Calculated properties

Crystal & Space group & Functional & Bulk modulus [GPa] \\
\hline
CoAl$_2$ & P$\bar{3}$m1 & PET-OMat-S (machine-learned potential) & 116 \\
Fe$_2$CoNi & Cmmm & EAM (force field) & 141 \\